{"compound": "W2MoTe2SSe3", "system": "two-dimensional structure", "method": "PBE+rVV10L", "remark": "doubtful: it includes the strain energy of another functional's geometry", "energy of mixing from W2MoS3Se3 and W2MoTe3Se3 as such sheets [meV/atom]": 2.885}
{"compound": "W2MoTeS2Se3", "system": "two-dimensional structure", "method": "SevenNet-0 (machine-learned potential)", "energy of mixing from W2MoS3Se3 and W2MoTe3Se3 as such sheets [meV/atom]": 1.464}